## (10-10) BaIrF6 surface [#148], F-terminated, with a half-occupied layer of F and F beneath
r2SCAN meta-GGA results
outer atoms move out from slab middle (F): -0.03 Å

## (001) LaPt2Cu3 surface [#65], LaCu2-terminated, with Pt2Cu beneath
r2SCAN meta-GGA results
work function: 3.9 eV